one Si atom on a free-standing hexagonal BN monolayer with two adjacent atoms missing | RPBE-D3(0) on r²SCAN+rVV10 geometries (remark: r2SCAN+rVV10 missed the one such barrier measured; only between two bound sites, not for getting free; leaving the opening costs more; partly strain, at r2SCAN+rVV10's lattice constant) | E_pen from the most stable site 0.66 eV
one Sr atom on defect-free freestanding single-layer 1T-SnS₂ | r²SCAN+rVV10 (remark: not checked against measurements; at its deepest site an atom of Sn is displaced; a lower state that displaces an atom of the sheet isn't counted) | ΔE‡ for passage through the sheet from the most stable site 2.41 eV